the NbHf2TiC4 (010) surface (#12) (6.4 Å slab) was studied in r²SCAN, where its electronic DOS in a window of about ±0.2 eV centered on the Fermi energy equals 0.372 states/eV per atom.
LaAgCoGe2 (I-4m2) was studied in PBEsol, where its electronic DOS in a window of about ±0.2 eV centered on the Fermi energy equals 0.743 states/eV per atom, its spin polarisation in the vicinity of the Fermi level equals -48.13 % and its maximum spin magnetic moment on a single atom equals 1.208 μB.
Within PBE, a (001)-cut slab of Mo (thickness of about 8 Å, with substitution of the outermost Mo by Ta) is found to have an electronic DOS in a window of about ±0.2 eV centered on the Fermi energy of 1.170 states/eV per atom.
The (110) surface of FeCo (Pm-3m) (9.9 Å film) was studied in PBEsol, where its electronic DOS in a window of about ±0.2 eV centered on the Fermi energy equals 0.679 states/eV per atom, its spin polarisation in the vicinity of the Fermi level equals -54.77 % and its maximum spin magnetic moment on a single atom equals 2.837 μB.
TaTiC (#156) was studied in PBEsol, where its electronic DOS in a window of about ±0.2 eV centered on the Fermi energy equals 0.972 states/eV per atom and its Fermi velocity averaged over the Fermi surface equals 2.671 10⁵ m/s.
the PaC2 (001) surface (#139) (9.1 Å slab) was studied in r²SCAN, where its electronic DOS in a window of about ±0.2 eV centered on the Fermi energy equals 0.741 states/eV per atom.
the FeB-type LaSi (001) surface (8.9 Å slab) was studied in PBE+D3(BJ), where its electronic DOS in a window of about ±0.2 eV centered on the Fermi energy equals 0.949 states/eV per atom.
the IrRhO4 (100) surface (#65) (12.8 Å slab) was studied in revPBE, where its electronic DOS in a window of about ±0.2 eV centered on the Fermi energy equals 0.707 states/eV per atom.
Within LDA, the Al3Rh (110) surface (#123) (10.1 Å slab) is found to have an electronic DOS in a window of about ±0.2 eV centered on the Fermi energy of 0.591 states/eV per atom.
Within r²SCAN, the (010) surface of PtPdGeSi (Pmc21) (18.5 Å film) is found to have an electronic DOS in a window of about ±0.2 eV centered on the Fermi energy of 0.382 states/eV per atom.
Within PBEsol, the Al2NiCo (100) surface (#4) (13.7 Å slab) is found to have an electronic DOS in a window of about ±0.2 eV centered on the Fermi energy of 0.652 states/eV per atom.
A 2D slab of CuSnO2 (#99) (4L) was studied in PBE+D3 (remark: doubtful), where its electronic DOS in a window of about ±0.2 eV centered on the Fermi energy equals 0.307 states/eV per atom.
Al4N3P (#156) was studied in LDA, where its electronic DOS in a window of about ±0.2 eV centered on the Fermi energy equals 0.074 states/eV per atom.
Within revPBE, the rock-salt BiSc (110) surface (6.3 Å slab) is found to have an electronic DOS in a window of about ±0.2 eV centered on the Fermi energy of 0.636 states/eV per atom.
A (001)-cut slab of Al (thickness of about 10 Å, with substitution of the outermost Al by Ag) was studied in WC (remark: doubtful), where its electronic DOS in a window of about ±0.2 eV centered on the Fermi energy equals 0.469 states/eV per atom.
the TiSi (110) surface (#225) (5.4 Å slab) was studied in PBE, where its electronic DOS in a window of about ±0.2 eV centered on the Fermi energy equals 0.824 states/eV per atom.